When an O atom (bonded to 1 In and 2 Ga; 3.71 Å from the defect) at interstitial H (charge +1; as a hydroxyl; nearest metals Ga at 2.4 Å, Ga at 2.4 Å, Zn at 2.4 Å, Ga at 2.8 Å and Zn at 3.1 Å) in In-Ga-Zn oxide (amorphous, 1:4:1 metal atomic ratio) is calculated with r²SCAN (remark: such values missed their lab check; a learned potential made the glass), the C_Q (e²qQ/h) of ¹⁷O is 5.71 MHz and the EFG asymmetry parameter η is 0.22.
When an O atom (bonded to 1 In, 1 Ga and 1 Zn at 1.83 to 2.15 Å) (the lower in coupling of 2 such) in In-Ga-Zn oxide (amorphous, 3:2:1 metal atomic ratio) (pristine structure from quench run 7) is calculated with r²SCAN (remark: such values missed their lab check; a learned potential made the glass), the C_Q (e²qQ/h) of ¹⁷O is 4.45 MHz and the EFG asymmetry parameter η is 0.77.
When an O atom (bonded to 2 In and 1 Zn; 3.16 Å from the defect) at an O vacancy holding one H (charge +1; as H on metal; the missing O was bonded to 2 In and 2 Zn; nearest metals Zn at 1.8 Å, Zn at 2.0 Å, In at 2.1 Å, In at 3.0 Å and In at 3.7 Å) in amorphous In-Zn oxide (In:Zn = 2:1) is calculated with LAK on r2SCAN geometries (remark: such values missed their lab check; a learned potential made the glass; includes a lasting rearrangement of the glass), the C_Q (e²qQ/h) of ¹⁷O is 4.15 MHz.
When an O atom (bonded to 3 In; 3.54 Å from the defect) at an O vacancy (charge +2; the missing O was bonded to 4 In; nearest metals In at 2.3 Å, In at 2.7 Å, In at 2.7 Å, In at 2.8 Å and In at 3.4 Å) in amorphous indium zinc oxide with an atomic In:Zn ratio of 5:1 is calculated with r²SCAN (remark: such values missed their lab check; a learned potential made the glass), the C_Q (e²qQ/h) of ¹⁷O is 4.15 MHz and the EFG asymmetry parameter η is 0.71.
When an O atom (bonded to 3 In; 3.69 Å from the defect) at an O vacancy holding one H (charge +1; as H on metal; the missing O was bonded to 3 In and 1 Zn; nearest metals In at 2.1 Å, In at 2.2 Å, Zn at 2.2 Å, In at 2.4 Å and Ga at 2.9 Å) in In-Ga-Zn oxide (amorphous, 3:1:1 metal atomic ratio) is calculated with LAK on r2SCAN geometries (remark: such values missed their lab check; a learned potential made the glass), the C_Q (e²qQ/h) of ¹⁷O is 2.43 MHz.
We ran LAK on r2SCAN geometries on an O atom (bonded to 1 In and 2 Ga; 2.71 Å from the defect) at an O vacancy holding one H (charge +1; as H on metal; the missing O was bonded to 2 Ga and 1 Zn; nearest metals Ga at 1.7 Å, Ga at 1.7 Å, Zn at 2.6 Å, Ga at 3.5 Å and Zn at 3.5 Å) in In-Ga-Zn oxide (amorphous, 2:3:1 metal atomic ratio) (remark: such values missed their lab check; a learned potential made the glass; includes a lasting rearrangement of the glass) and found that its C_Q (e²qQ/h) of ¹⁷O is 4.51 MHz.
We ran r²SCAN on an O atom (bonded to 3 Ga; 3.04 Å from the defect) at an O vacancy holding one H (charge -1; as H on metal; the missing O was bonded to 3 Ga and 1 Zn; nearest metals Ga at 1.6 Å, Ga at 1.7 Å, Ga at 2.3 Å, Zn at 2.6 Å and Ga at 3.4 Å) in amorphous gallium zinc oxide with an atomic Ga:Zn ratio of 5:1 (remark: such values missed their lab check; a learned potential made the glass; metals trap two of the electrons) and found that its C_Q (e²qQ/h) of ¹⁷O is 6.09 MHz and its EFG asymmetry parameter η is 0.21.
When an O atom (bonded to 2 In and 1 Zn at 1.98 to 2.11 Å) in In-Ga-Zn oxide (amorphous, 4:1:1 metal atomic ratio) (pristine structure from quench run 7) is calculated with HSE06 on r2SCAN geometries (remark: such values missed their lab check; a learned potential made the glass), the C_Q (e²qQ/h) of ¹⁷O is 5.63 MHz.